DFT results

compound  space group  system  method  remark  result
Zn$_{2}$Sr$_{2}$P$_{3}$  P$\bar{1}$, no. 2  -  hybrid DFT (HSE06)  -  calculated widest gap in the density of states around E$_{F}$ 0.862 eV; calculated occupied-unoccupied gap 0.862 eV
L12 Cu$_{3}$Au  Pm$\bar{3}$m, no. 221  point defect $\mathrm{Rh_{Cu}}$, 16.7% Rh substitution  DFT (LDA)  -  DOS within ~0.4 eV of E$_{F}$ 0.443 states/eV per atom
AlSnS2  R-3m  -  BLYP  doubtful: it includes the strain energy of another functional's geometry  enthalpy of formation -0.7 eV/atom
Zr3Rh2PdAl3  P-62m  (10-10) surface, 18.5 Å film  rev-vdW-DF2  -  vacuum work function 4.1 eV